{"compound": "MgCaF4", "space_group": "P4/nbm", "method": "r²SCAN", "band gap pressure coefficient [meV/GPa]": 76.0, "calculated bandgap volume deformation potential αV [eV]": -6.25, "calculated direct-gap volume deformation potential aV [eV]": -6.29, "bulk modulus [GPa]": 82.2}
{"compound": "AgSb5O13", "space_group": "Cmcm", "method": "r²SCAN", "band gap pressure coefficient [meV/GPa]": 6.9, "calculated bandgap volume deformation potential αV [eV]": -0.93, "calculated direct-gap volume deformation potential aV [eV]": -1.01, "bulk modulus [GPa]": 134}
{"compound": "GaRhMnTa", "space_group": "F-43m", "method": "r²SCAN", "band gap pressure coefficient [meV/GPa]": 5.0, "calculated bandgap volume deformation potential αV [eV]": -1.19, "calculated direct-gap volume deformation potential aV [eV]": -0.30, "bulk modulus [GPa]": 237}
{"compound": "VAgRb2S4", "space_group": "Fddd", "method": "r2SCAN+rVV10", "band gap pressure coefficient [meV/GPa]": 0.5, "calculated bandgap volume deformation potential αV [eV]": -0.01, "calculated direct-gap volume deformation potential aV [eV]": 0.02, "bulk modulus [GPa]": 20.4}